Simulation summary

| Compound | Space group | Case | Method | Remark | Classical barrier to hole trapping by the defect in charge state +2, from configuration-coordinate curves [eV] | Hole capture barrier from Marcus theory (initial charge state +2) [eV] |
|---|---|---|---|---|---|---|
| beta-gallium oxide | C2/m, monoclinic | S_O–V_O center, O sites with 3 Ga ligands, mean bond length 1.91 Å, and 4 Ga ligands, mean bond length 2.01 Å, net spin moment 1 μB when the charge is +3 and 0 μB when it is +2 | DD-r2SCAN | one charge is never the lowest (negative U); the same atoms are lower as another defect; the pair isn't bound at some charges; the host also self-traps holes; such barriers missed their lab check, and real ones can be far lower | 0.00 | 0.01 |